Simulation summary

InGaZnO4 in a low-density amorphous state at 5.24 g/cm³, Ga atom (bonded to 4 O; 3.90 Å from the defect) at an O vacancy holding one H (charge -1; as H on metal; the missing O was bonded to 1 In and 2 Zn; nearest metals In at 1.7 Å, Zn at 1.8 Å, Zn at 1.9 Å, Zn at 2.5 Å and Zn at 3.2 Å) / HSE06 on r2SCAN geometries (remark: such values missed their lab check; a learned potential made the glass; metals trap two of the electrons, and in HSE06 such forms are almost never as stable as charge +1; the sign means little, as η is near 1) / quadrupole interaction constant C_Q of the ⁷¹Ga nucleus 15.8 MHz